crystal & space group & system & method & remark & nuclear quadrupole coupling constant (NQCC) of gallium-69 [MHz] & atomic spin population (Voronoi partitioning) [electrons] \\
\hline
wurtzite GaN & - & complex of a tin-for-gallium substitution and a vacant nitrogen site, charge +1, spin 1/2, about C1 symmetry, nucleus: Ga with 4 N at 1.94 to 1.96 Å, 5.18 Å from the atom with the most spin & PBEsol on HSE06 geometries & - & 7.81 & 0.009 \\
beta-Ga2O3 & C2/m & arsenic-for-gallium substitution, charge +1, spin 1/2, on the Ga site with 4 O at a mean 1.84 Å, about Cs symmetry, nucleus: Ga with 6 O at 1.92 to 2.11 Å, 3.54 Å from the atom with the most spin, mean of 2 alike & DD-PBE0 on HSE06 geometries & this charge is never the stable one & 18.7 & 0.006 \\